DFT results

Li₃NbS₃Te (R3m), (0001) plane strained biaxially by +2% / r2SCAN / unit cell dimension a 9.208 Å / c 9.826 Å / mass density 2.330 g/cm^3 / ⟨dNN⟩ 2.389 Å / smallest first-neighbour distance of tellurium 2.618 Å / first-shell Te bond distance (max.) 2.946 Å
Nb₄Cr (R3̄m) / MACE-MPA-0 (machine-learned potential) / elastic tensor component C44 62.59 GPa / Poisson's ratio (Hill) 0.424 / polycrystalline P-wave velocity 5.428 km s⁻¹ / polycrystalline shear wave velocity 1.972 km s⁻¹ / elastic Debye temperature θD 260.7 K